Simulation summary

compound; space group; case; method; remark; E_vac − E_F [eV]; observed
Cd2Al5 intermetallic; I4/mmm, no. 139; (100) slab, 4.4 Å thick film; GGA-PBEsol; -; 4.30; -
AuBi2; Fm-3m; (111) surface, 8.2 Å film; r2SCAN+D4; -; 4.08; -
Y2C2IBr; -; S(Br) in a sheet, site fraction 1/4; r²SCAN; doubtful; 4.14; -
Hf4C3N; R-3m, no. 166; (11-20) slab, 4.9 Å thick film; GGA-PBEsol; -; 3.66; -
AuCuSn2; -; (10-10) film, about 8 Å thick; PW91; -; 4.26; -
Ni2AsBi; P-6m2; (11-20) surface, 3.8 Å film; GGA-PBEsol; -; 4.14; -
γ′-TaCo3; -; (111) slab, 8.3 Å thick film; GGA-PBE; -; 4.63; -
WSiC2; R3m, no. 160; (11-20) slab, 4.7 Å thick film; r²SCAN; -; 4.66; -
tungsten molybdenum nitride (WMoN2); Imm2, no. 44; (100) slab, 8.6 Å thick film; GGA-PBEsol; -; 4.27; -
magnesium iron oxide (MgFe2O3); -; (001) slab, ca. 13 Å thick, outermost iron exchanged for cobalt; GGA-PBEsol; -; 4.07; -
HfNb3S8; P-3m1; sheet, 1 layer; PBE+D3(BJ); -; 5.41; -
KNbS2; P63/mmc; (11-20) surface, 8.5 Å film; GGA-PBEsol; -; 2.73; -
molybdenum monocarbide; -; (11-20) slab, ~7 Å thick; GGA-PBE; -; 4.26; -
platinum germanide (PtGe4); P4/nbm, no. 125; (101) slab, 3.8 Å thick film; GGA-PBE; -; 4.15; -
Pt2GeSi; Pmn21, no. 31; (100) slab, 3.6 Å thick film; GGA-PBEsol; -; 4.87; -
InSb; Imm2; (100) surface, 8.4 Å film; GGA-PBE; -; 4.38; InSb (F-43m): work function 4.77 eV (300 K, photoelectric emission)
WC-type ZrS; P-6m2; (11-20) surface, 8.6 Å film; GGA-PBE; -; 3.50; -
CoCu intermetallic; C2/m, no. 12; (100) slab, 8.1 Å thick film; AM05; -; 4.78; -
zirconium ruthenium tungsten silicide (Zr3RuW2Si3); -; (010) slab, ~12 Å thick ({10-10} of the parent hexagonal lattice), outermost Si replaced by Pt; HSE; doubtful: this k-mesh is coarse for a metal; 4.22; -
CoNiAl2; P21; (100) surface, 13.8 Å film; LDA; -; 4.60; -
AgCuSn intermetallic; I4/mmm, no. 139; (001) slab, 6.4 Å thick film; GGA-PBE; -; 4.00; -
zirconium titanium nitride (ZrTiN2); C2/m, no. 12; (010) slab, 14.0 Å thick film; LDA; -; 3.19; -
Mg3Sn intermetallic; Pm-3m, no. 221; (111) slab, 12.8 Å thick film; revPBE+D3(BJ); -; 3.82; -
L10 PdPt; P4/mmm, no. 123; (110) slab, 13.6 Å thick film; rev-vdW-DF2; -; 5.70; -